Within r2SCAN+U, Co2K2O5 in No. 15 is found to have a formation energy per atom of -1.22 eV/atom.
LiNiO4P in No. 63 was studied in HSE06, where its formation energy per atom equals -2.21 eV/atom.
hollandite-type Ir4KO8 in No. 12 was studied in r²SCAN, where its formation energy per atom equals -0.98 eV/atom.
AsGd2LiS2 in No. 71 was studied in r²SCAN, where its formation energy per atom equals -1.92 eV/atom.